Computed values

## Cu(111) with 1.1 Br per nm² on its terrace, etch step *CuBr + *Br → CuBr2(g) (the Cu is an adatom, and takes Br from the terrace), 0.88 nm² cell
r2SCAN+rVV10 results
remark: not checked against measurements; a higher saddle may lie on the way; the open-shell product is less sure
overall barrier (largest rise from any state to a later one, desorption included): 3.51 eV

## corundum (Al₂O₃), Co at an interstitial site (Coᵢ), total spin moment of 2 μB in the +1 charge state and 1 μB in the 0 charge state
DD-r2SCAN results
remark: one charge is never the lowest (negative U); from an extrapolated curve; such barriers missed their lab check, and real ones can be far lower
classical capture barrier from the configuration-coordinate curves (electron capture at charge +1): 0.28 eV
Marcus capture barrier (electron capture at charge +1): 0.25 eV

## H atom loss from gaseous IrHCl to form IrCl
r2SCAN-D4//ωB97X-D3(BJ) results
remark: not checked against measurements
bond dissociation energy at 0 K: 2.89 eV

## gas-phase dissociation MoCl2(NMe2)⁻ → MoCl2 + NMe2⁻
ωB97M-V//ωB97X-D3(BJ) results
remark: not checked against measurements
dissociation energy at 0 K: 4.25 eV

## low-density a-InGaZnO₄ (ρ = 5.53 g/cm³), O atom (bonded to 1 In, 1 Ga and 1 Zn; 2.78 Å from the defect) at an O vacancy holding one H (charge -1; as H on metal; the missing O was bonded to 1 In, 2 Ga and 1 Zn; nearest metals Ga at 1.8 Å, In at 2.5 Å, Ga at 2.5 Å, Zn at 2.7 Å and Zn at 2.9 Å)
r2SCAN meta-GGA results
remark: such values missed their lab check; a learned potential made the glass; it may ionize in a larger cell; metals trap two of the electrons, and in HSE06 such forms are almost never as stable as charge +1; includes a lasting rearrangement of the glass
quadrupole coupling C_Q of ¹⁷O: 5.03 MHz
field-gradient asymmetry η: 0.50

## L10 ZnPt
r2SCAN + Boltzmann transport results
remark: this method missed its lab check
phonon-limited resistivity at 373 K (along a): 4.60 μΩ cm
phonon-limited resistivity at 373 K (along c): 3.10 μΩ cm
phonon-limited resistivity at 373 K (averaged over directions): 3.96 μΩ cm

## gadolinium-doped ZrO₂ in the polar Pca2_1 phase, Gd on 18.8% of cation sites with compensating V_O on 4.69% of O sites, fully relaxed Zr₂₆Gd₆O₆₁ supercell, one special quasi-random structure
r2SCAN meta-GGA results
remark: not checked against measurements; the polar phase is strongly distorted; a more distorted form of the stress-free polar phase is lower
mean optical permittivity: 4.82

## an O vacancy holding one H in amorphous In-Ga-Zn oxide (In:Ga:Zn = 1:2:1), mean over sites, Fermi level at the conduction band minimum, against ½O2 and ½H2
HSE06 (relaxed in HSE06) results
remark: a learned potential made the glass; not checked against measurements
formation energy (charge +1): 3.28 eV